GGA-PBE gives an Al-on-Co substitution in CoNiTi2O6 (R3) (1 in every 4 substituted) a total spin moment ms of the cell of 16 Bohr magnetons and a max. atomic spin moment ms of 2.307 Bohr magnetons.
mBJ predicts that a neutral Ge-site vacancy (site 1 of 3) in Ge3Si3N8 (Pm) (cell size N_atoms = 28) has a total spin moment ms of the cell of 4 Bohr magnetons and a max. atomic spin moment ms of 0.617 Bohr magnetons.
GGA-PBEsol gives a N-on-O substitution (site 4 of 4) in BaPbTi2O6 (Pmm2) (16.7% N doping) a total spin moment ms of the cell of 1 Bohr magnetons and a max. atomic spin moment ms of 0.600 Bohr magnetons.
PBE+D3(BJ) predicts that a Bi-on-S substitution (site 2 of 3) in WMoS3Se (P3m1) (8.33% Bi doping) (remark: doubtful: the moment doesn't fit the electron count, so bands are partly filled on this k-mesh) has a total spin moment ms of the cell of 0.752 Bohr magnetons and a max. atomic spin moment ms of 0.116 Bohr magnetons.